crystal  symmetry  system  theory  result
MoHf$_{2}$C$_{3}$  P6$_{3}$mc  $\mathrm{N_{C}}$ center (next to 1 Hf and 3 Mo), 16.7% N  GGA-PBEsol  a-axis length 3.534 Å; lattice constant c 15.79 Å; mean dopant-site bond length (CN = 4) 2.103 Å; per-atom volume change ΔV/V$_{0}$ -0.378 %
WMoSe$_{2}$Te$_{2}$  P-6m2  $\mathrm{S_{Se}}$ center, 1 in 8  rev-vdW-DF2  a-axis length 3.402 Å; lattice constant c 13.59 Å; mean dopant-site bond length (CN = 3) 2.444 Å; per-atom volume change ΔV/V$_{0}$ -0.768 %
TaNbS$_{4}$  P-3m1  $\mathrm{Br_{S}}$ center (site 1 of 4), 12.5% Br  PBE+D3(BJ)  a-axis length 3.323 Å; lattice constant c 23.59 Å; mean dopant-site bond length (CN = 3) 2.693 Å; per-atom volume change ΔV/V$_{0}$ 2.267 %
MoP  P3m1  $\mathrm{Nb_{Mo}}$ center, under +1.2% of biaxial strain in the (0001) plane, 1 in 18  GGA-PBEsol  a-axis length 3.248 Å; lattice constant c 3.160 Å; mean dopant-site bond length (CN = 6) 2.476 Å; per-atom volume change ΔV/V$_{0}$ 0.330 %
Ga$_{4}$AlN$_{3}$P$_{2}$  R3m  -  GGA-PBEsol  a-axis length 3.415 Å; lattice constant c 42.62 Å
TiTaO$_{4}$  I-4m2  -  GGA-PBE  a-axis length 3.933 Å; lattice constant c 9.863 Å; D$_{calc}$ 6.374 g/cm^3; average nearest-neighbor distance 2.008 Å; minimum interatomic distance 2.002 Å
Ru2RhNiAl4  Cmmm  -  GGA-PBEsol  a-axis length 5.934 Å; lattice constant b 11.66 Å; lattice constant c 2.976 Å; D$_{calc}$ 7.607 g/cm^3; average nearest-neighbor distance 2.531 Å; average distance between Ni and its 14 nearest neighbours 2.728 Å
GeSi$_{3}$O$_{8}$  Cmmm  $\mathrm{F_{O}}$ center (site 3 of 3), 1 in 32  GGA-PBEsol  a-axis length 5.971 Å; lattice constant b 6.108 Å; lattice constant c 5.515 Å; mean dopant-site bond length (CN = 3) 1.974 Å; per-atom volume change ΔV/V$_{0}$ 1.825 %